EuSeS (Cm)
functional: SOGGA
remark: doubtful: it includes the strain energy of another functional's geometry
alloy formation enthalpy from the Immm parent compounds EuSe$_2$ and EuS$_2$: 14.99 meV per atom